First-principles data

SevenNet-l3i5 (machine-learned potential) predicts that Li$_{2}$CuAl$_{3}$O$_{6}$ (C2/m) has a formation energy of -2.39 eV per atom.
PET-OMat-S (machine-learned potential) gives PbHg4S5 (Imm2) a formation energy of -0.16 eV per atom.